formula; symmetry; case; method; remark; result
InP (space group F-43m) doped with C to 1.2×10²¹ cm⁻³ (6.25% substitution of P); -; periodic array of neutral dopants, at the undoped r2SCAN+rVV10 lattice; r2SCAN; not checked against measurements; difference in Fermi level depth in the valence band (with SOC minus without, undoped host, rigid bands, equal hole count) 0.029 eV
OSG network (SiCOH) of composition Si₃₀C₁₀O₅₅H₃₀ with a third as many CH3 groups as silicon atoms; -; one CO2 molecule, at one cell's bottleneck, centred 1.24 Å from the nearest atom of the undisturbed glass, closest contact C to H 2.37 Å, at the transition state; r²SCAN+rVV10; "the glass is a bond-switching model; one of the path's saddles is unconfirmed, so the barrier may be too low"; "harmonic wavenumber ν̃ of the highest-frequency guest mode in a rigid glass matrix 2410 cm^-1; ω_harm of the guest (2nd highest mode, fixed host) 1350 cm^-1; guest harm. vib. freq. (3rd highest, glass fixed) 640 cm^-1; 4th highest harmonic vibrational wavenumber of the guest in the rigid glass 630 cm^-1; 5th highest harmonic vibrational wavenumber of the guest in the rigid glass 190 cm^-1; 6th highest harmonic vibrational wavenumber of the guest in the rigid glass 140 cm^-1"
third intermediate in the aqueous cleavage of the Si-N bond of Si(NH2)(OH)2-NH2 (a cluster model of silicon nitride) by OH⁻; -; "3 further explicit waters, etchant at 1 mol/L, associative path; at this point: adduct"; ωB97M-V/SMD//B3LYP-D4; -; "Wiberg index of the scissile Si–N bond to the leaving group 0.71; net atomic charge of the silicon centre from intrinsic atomic orbitals 1.78 e; IAO charge on the leaving N -1.01 e"
an O vacancy in amorphous In-Zn oxide (In:Zn = 1:1); -; mean over 4 sites with 4 In around the O site, Fermi level at the conduction band minimum, against ½O2; HSE06; "a learned potential made the glass; not checked against measurements"; formation energy at charge +2 2.47 eV
α-cristobalite SiO2(101) with 4.9 single silanols per nm²; -; etch step F2(g) → F (near the surface, with no covalent bond to it) + F (on the site's own Si), with none of the surface's bonds parted, where F isn't free, but shares its unpaired electron with O, 2.1 Å away (the first reaction of F2 near the Si-O back bond of (*O)3SiF), 1.63 nm² cell; RPBE//r²SCAN+rVV10; "not checked against measurements; its electronic state is in doubt"; ΔE from the separated reactants to the product 0.90 eV
gaseous Ti(OMe)⁺; -; triplet, cation of: methoxotitanium; ωB97X-D3(BJ); -; "ZPE 1.131 eV; lowest harmonic wavenumber ν̃_min 137 cm^-1; highest harmonic frequency 3179 cm^-1"
Rh; Fm-3m; free-standing 0.66 nm thick (111) film, 3 atomic layers, with 8 Cl atoms/nm² adsorbed in an ordered layer on the top face; PBEsol on rescaled r²SCAN geometries; "not checked against measurements; the adsorbed atoms are so close that they probably repel and overlap"; E_ads per Cl atom (vs. ½ Cl₂, negative = exothermic, ZPE excluded) -1.41 eV
gas-phase reaction HfCp2Cl2 + SiH3OH → Hf(OSiH3)CpCl2 + CpH; -; "second reactant: a molecular model of a lone silanol, in its smallest model; surface modeled: silica"; r²SCAN-D4//ωB97X-D3(BJ); "not checked against measurements; part of the path wasn't followed, so the barrier may be higher"; activation enthalpy ΔH‡ at 298 K for the singlet pathway from isolated reactants 38.8 kJ/mol
SnO₂ (P42/mnm) heavily doped with Ge to 1.1×10²¹ cm⁻³ (4.17% substitution of Sn); -; periodic array of neutral dopants, at the undoped r2SCAN lattice, no spin-orbit coupling; HSE06 on r²SCAN geometries; this method missed its lab check; theoretical ΔE_g on doping (host-like band edges) -0.133 eV
perovskite-type SrTiO₃/BaZrO₃ superlattice with (001) interfaces; -; 2 and 2 cation planes in turn, stress-free, space group Pc; r²SCAN+rVV10; not checked against measurements; "effective coordination number of Ba 11.0; maximum deviation of barium from its ideal crystallographic position 0.24 Å; average Ti–ligand bond length 1.914 Å; smallest nearest-neighbor distance around Ti 1.845 Å; effective coordination number of Ti 4.7; maximum deviation of titanium from its ideal crystallographic position 0.27 Å"
periodic bulk crystal of CoCl₂; R-3m; etch reaction CoCl2(s) + 2 HI(g) → CoI2(g) + 2 HCl(g); HSE06-D3(BJ)//r²SCAN+rVV10; only r2SCAN+rVV10 has a lab check's verdict; overall reaction energy, normalised to the number of atoms removed 1.93 eV
one Al adatom at the A step of Ru(0001), the step with a square microfacet; -; -; PBEsol; -; "d_NN(Ru) at the step foot 2.52 Å; q_B at the foot of the step 1.21 e; absolute Hirshfeld spin magnetic moment at the base of the step 0.00 μ_B"
gas-phase reaction Hf(CH3O)(MeCp)2(CH3) + SiH3NHSiH3 → Hf(N(SiH3)2)(CH3O)(MeCp)(CH3) + MeCpH; -; "second reactant: a molecular model of an imide bridge; surface modeled: silicon nitride; MeCpH: 1-methylcyclopentadiene"; transition-state theory with Eckart tunneling on ωB97M-V//ωB97X-D3(BJ); not checked against measurements; "log₁₀ of the second-order rate constant (cm³ molecule⁻¹ s⁻¹) in the infinite-pressure limit at 100 °C -32.7; log₁₀ of the second-order rate constant (cm³ molecule⁻¹ s⁻¹) in the infinite-pressure limit at 200 °C -29.3; log₁₀ of the second-order rate constant (cm³ molecule⁻¹ s⁻¹) in the infinite-pressure limit at 300 °C -27.1; log₁₀ of the second-order rate constant (cm³ molecule⁻¹ s⁻¹) in the infinite-pressure limit at 400 °C -25.5"
gas-phase CBr₃ fragmenting into CBr₂ and atomic bromine; -; -; ωB97M-V//ωB97X-D3(BJ); not checked against measurements; bond dissociation energy D_0 2.23 eV
amorphous Al2O3 with 7.2 OH per nm²; -; "reaction MoCl5 → MoCl4* + Cl* at a full inhibitor layer of benzotriazole (bound by benzotriazole + OH* → C6H4N3* + H2O; 3.6 per nm²), less one molecule per cell,, 1.11 nm² cell"; HSE06-D3(BJ)//r²SCAN+rVV10; "not checked against measurements; an unconfirmed saddle; one patch of a glass that a learned potential made; the slab has a lower form"; "ΔE‡ relative to the separated reactants -0.68 eV; reaction barrier from the adsorbed state 0.86 eV; ΔE_TS, inhibited minus uninhibited surface, each at its best site 1.28 eV"
beta-Ga2O3; C2/m; C on O's site next to interstitial H, charge -1, on the O site with 3 Ga at 1.84 to 1.94 Å, atom: O with 4 Ga at 1.83 to 2.19 Å, 2.8 Å from the defect; HSE06 ΔSCF on r²SCAN geometries; such values missed their lab check; "O 1s binding energy shift with respect to the corresponding site in the pristine bulk -0.93 eV; O 1s BE shift referenced to the mean over O sites in the pristine host -0.83 eV"